r2SCAN predicts that Fe2PtPdNi4 (space group Pmm2, no. 25) has a volume of 12.2 Å³ per atom. PBEsol predicts that CsRbO8BrCl (space group R3m) has a mean electron effective mass of 1.14 electron masses. HSE06+D3(BJ) predicts that EuRuAs (space group P4/nmm) has a lowest optical phonon at the zone centre (negative if imaginary) of 94.00 cm⁻¹. r2SCAN predicts that MgAl2GeN4 (space group I-42m, no. 121) (remark: doubtful) has a hole mass (harmonic mean over directions) of 0.739 m_e. SOGGA gives Sr4Mg5La (space group P4/mmm, no. 123) a density of states within about 0.2 eV of the Fermi level of 0.888 states/eV per atom. PET-MAD-S 1.6 (machine-learned potential) predicts that W4MoGe3 (space group I4/mcm) (on the lattice of Nb4MoGe3) has a shear modulus (Hill average) of 58.89 GPa, a Young's modulus (Hill average) of 156.0 GPa, an elastic constant C11 of 292.2 GPa, an elastic constant C12 of 118.7 GPa, an elastic constant C13 of 84.04 GPa and an elastic constant C33 of 205.9 GPa. PBEsol gives BiGaCl6 (space group R-3, no. 148) a shear modulus (Hill average) of 17.46 GPa, a Young's modulus (Hill average) of 43.18 GPa, an elastic constant C11 of 46.31 GPa, an elastic constant C12 of 9.11 GPa and an elastic constant C13 of 21.17 GPa. PBEsol predicts that Rb2GeBr3Cl2I (space group P1, no. 1) (Cm order with 40% unlike pairs) has a computed band gap of 0.44 eV.